{"formula": "free-standing (001) slab of polar orthorhombic (Pca21) Hf0.5Zr0.5O2 with 6 cation layers", "case": "polar axis c, Hf and Zr in alternate planes, with 4 H2O taken up on each face and 1 × (H⁺ taken off on the positive face and H⁺ added on the negative face) per 26 Å² cell", "xc": "r2SCAN+rVV10", "remark": "not checked against measurements", "effective coordination number in cation layer 1 (counted from the polarization's positive face)": 6.7, "effective coordination number in cation layer 2 (counted from the polarization's positive face)": 6.8, "effective coordination number in cation layer 3 (counted from the polarization's positive face)": 6.8, "effective coordination number in cation layer 4 (counted from the polarization's positive face)": 6.8, "effective coordination number in cation layer 5 (counted from the polarization's positive face)": 6.8, "effective coordination number in cation layer 6 (counted from the polarization's positive face)": 6.8}
{"formula": "underdense amorphous InGaZnO4 of density 5.24 g/cm³", "case": "O atom (bonded to 1 In and 2 Zn at 1.89 to 2.03 Å), defect-free, quenched sample 7", "xc": "r2SCAN with semicore states", "remark": "such values missed their lab check; a learned potential made the glass; the sign means little, as η is near 1", "quadrupole coupling C_Q of ¹⁷O [MHz]": 3.48}
{"formula": "GeCl4 + SiH2Cl2 → GeHCl3 + SiHCl3 (gas-phase ligand exchange)", "xc": "ωB97X-D3(BJ)", "reaction entropy at 298 K and 1 bar [J/(mol K)]": 8.7, "zero-point contribution to the reaction enthalpy [kJ/mol]": 0.7}
{"formula": "the gas-phase dissociative electron attachment e⁻ + As(SiH3)3 → As(SiH3)2⁻ + SiH3", "xc": "PBE0-D3(BJ)//ωB97X-D3(BJ)", "remark": "not checked against measurements", "thermochemical threshold energy at 0 K [eV]": 0.71}
{"formula": "polar orthorhombic (Pca21) ZrO2 with Y on 12.5% of the cation sites and W on 6.25% of the cation sites", "case": "stress-free, one quasi-random Zr26Y4W2O64 cell, single domain, axis 1 the long one and 3 along the polarization as counted from fluorite", "xc": "DFT (PBEsol)", "remark": "not checked against measurements", "elastic constant C11 [GPa]": 309, "elastic constant C22 [GPa]": 338, "elastic constant C33 [GPa]": 338, "elastic constant C23 [GPa]": 115, "elastic constant C13 [GPa]": 96, "elastic constant C12 [GPa]": 119}
{"formula": "ZnF2 (110) surface", "case": "reaction ZnI* + F* → Zn vacancy + ZnFI(g) at a top Zn atom (originally bonded to 5 F), 1.65 nm² cell", "xc": "rev-vdW-DF2//r2SCAN+rVV10", "remark": "not checked against measurements", "desorption energy of the etch product [eV]": 2.72}
{"formula": "gas-phase reaction Al(CH3O)Cl2 → AlHCl2 + HCHO", "xc": "optB88-vdW//PBE0-D3(BJ)", "remark": "not checked against measurements", "reaction enthalpy at 298 K [kJ/mol]": 200.7}
{"formula": "free-standing monolayer SnSe (puckered)", "xc": "rev-vdW-DF2", "remark": "such values missed their lab check", "valence band maximum relative to the vacuum level [eV]": -4.53}
{"formula": "W(110)–monoclinic HfO2(010)–W(110) junction with O added at an areal density of 5.6 nm⁻²", "case": "O atom (bonded to 4 Hf at 2.10 to 2.22 Å; 3.2 Å from the defect's centre; 4.3 Å into the monoclinic HfO2(010) from the electrode's outer plane) at interstitial O (1.5 Å into the monoclinic HfO2(010) from the electrode's outer plane) in a stack", "xc": "PBEsol ΔSCF on r2SCAN geometries", "remark": "atoms' shifts narrowly missed their lab check; one small model of the interface; the shift's zero is unsure by a few tenths of an eV", "core-level O 1s binding-energy shift (relative to the mean line 3 to 5.5 Å from the metal in the monoclinic HfO2(010) without the defect) [eV]": 0.41, "initial-state part of the O 1s shift (relative to the mean line 3 to 5.5 Å from the metal in the monoclinic HfO2(010) without the defect) [eV]": 0.37, "final-state (screening) part of the O 1s shift (relative to the mean line 3 to 5.5 Å from the metal in the monoclinic HfO2(010) without the defect) [eV]": 0.04}
{"formula": "coincidence interface of Cu(111) with Ti(0001)", "case": "matched at 4:3 surface cells, rotated by 30°, Ti strained by -0.6% and -0.6%", "xc": "r2SCAN meta-GGA", "remark": "an idealized interface", "shortest Cu-Ti distance across the interface [Å]": 2.49}
{"formula": "gas-phase negative ion formation via e⁻ + IrH2Cl → IrHCl + H⁻", "xc": "r2SCAN-D4//ωB97X-D3(BJ)", "remark": "not checked against measurements", "thermochemical threshold energy at 0 K [eV]": 2.50}
{"formula": "hydrolysis of the Hf–O bond in the HfO2 cluster model Hf(OH)2F-OHf(OH)3 by H2O in aqueous solution", "case": "3 further explicit waters, in pure water, hydrolysis", "xc": "LC-ωPBE-D3(BJ)/SMD//B3LYP-D4", "remark": "this method missed its lab check; includes the metal's uptake of water; the metal may hold too few waters; forms with a further bridge, which can be much lower, were left out", "Gibbs energy of the reactant complex relative to the separated reactants (25 °C) [kJ/mol]": -120.6, "Gibbs energy of the transition state relative to the separated reactants (Hf-O breaks, 25 °C) [kJ/mol]": -62.4, "Gibbs energy of the product complex relative to the separated reactants (25 °C) [kJ/mol]": -79.1}
{"formula": "gas-phase dissociative ionization e⁻ + FeCpH(CO) → FeCpH⁺ (rearranged) + CO + 2 e⁻", "xc": "ωB97M-V//ωB97X-D3(BJ)", "remark": "not checked against measurements", "thermochemical threshold energy at 0 K [eV]": 8.33}
{"formula": "niobium-doped R3m InGaZnO4 with a dopant concentration of 1.4×10²¹ cm⁻³ (11.1% of the indium sites)", "case": "crystal with Ga and Zn in separate layers, periodic array of neutral dopants, at the undoped r2SCAN lattice, site symmetry m, no spin-orbit coupling", "xc": "TASK on r2SCAN geometries", "remark": "the same calculation in HSE06 missed its lab check; another form is close in energy, and other methods may prefer it; dopant states pin the Fermi level, so the carrier count is an estimate", "Fermi level above the valence band edge [eV]": 3.630, "rise of the absorption edge [eV]": 0.963, "optical effective mass of the electrons [m_e]": 0.440, "unscreened plasma energy [eV]": 1.61}
{"formula": "gaseous OsBr4", "case": "name: osmium tetrabromide", "xc": "B2GP-PLYP-D3(BJ)//ωB97X-D3(BJ)", "remark": "not checked against measurements; a ground state's spin is unsure", "vertical ionization energy [eV]": 8.44, "adiabatic ionization energy [eV]": 8.46, "adiabatic electron affinity [eV]": 3.35}
{"formula": "Ru(10-11): NHNH* → 2 NH*", "xc": "rev-vdW-DF2", "remark": "not checked against measurements", "reaction energy (each species adsorbed separately) [eV]": -1.79}